Within DFT-r2SCAN, TaOsIr (Pnma) is found to have a magnetization M of 0.00 μB per atom. GaTiPN4 (I-4) was studied in DFT-r2SCAN, where its formation energy equals -0.86 eV/atom. Within DFT-r2SCAN, SrSnC (Cmmm) is found to have a formation energy of 0.04 eV/atom. CoFeIn2AlO7 (P63mc) was studied in r2SCAN+U, where its incompressibility equals 186 GPa. Al5BiP4 (P21) was studied in r2SCAN+rVV10, where its formation energy equals -0.53 eV/atom. Hf2ON2 (C2/m) was studied in evGW0 from r2SCAN, where its evGW0 direct band gap equals 4.04 eV. Within r2SCAN+rVV10, MoGeBi (C2/m) is found to have a mass per unit volume of 9.74 g cm⁻³, an energy relative to competing phases of 73 meV atom⁻¹, an E_coh of 4.25 eV/atom and a density of states at the Fermi energy of 0.36 per eV per atom. Within DFT-r2SCAN, NiPd2Zn (Fm-3m) is found to have a magnetization M of 0.00 μB per atom.